First-principles data

With r2SCAN, we obtain for Al2InNAs2 (Imm2, no. 44) a density of 4.677 g/cm³, a mean distance to the nearest neighbour of 2.129 Å, a lattice constant a of 3.878 Å, a lattice constant b of 11.36 Å, a lattice constant c of 5.361 Å and a mean distance from the As site to its 4 nearest neighbours of 2.489 Å.

With PBEsol+DMFT, we obtain for HfTiZn (P4/nmm) a largest lasting moment of a d shell in the paramagnet of 0.176 μB, a largest instantaneous moment of a d shell of 1.700 μB and a mass enhancement of the quasiparticles of 1.110.

Calculations on CuSrBaAs2 (Cmc21, no. 36) with HSE06 (remark: doubtful: this method may have relaxed the cell to another structure than the given one; without LO-TO splitting) yield a highest zone-center phonon frequency of 215 cm⁻¹.

With r2SCAN, we obtain for TaTi2Si2 (P4/mbm, no. 127) a volume of 15.2 Å³ per atom.

Calculations on In2Ti6N (Fm-3m, no. 225) with r2SCAN-L yield a formation energy of -0.55 eV per atom.

Calculations on Hg3ZnSTe3 (Amm2) with PBEsol yield a formation energy of -0.18 eV per atom.

Calculations on SnGe4Si (Imm2, no. 44) (external pressure of 3 GPa) with PBEsol yield a volume of 23.2 Å³ per atom.

Calculations on Lu2TaNbO8 (I-4) with AM05 yield a hole mass (harmonic mean over directions) of 1.946 m_e.